{"compound": "monoclinic Mg3SnTe4", "space_group": "P2/c, no. 13", "method": "r²SCAN+rVV10", "remark": "without LO-TO splitting", "highest phonon wavenumber at q = 0 (without LO–TO splitting) [cm⁻¹]": 239}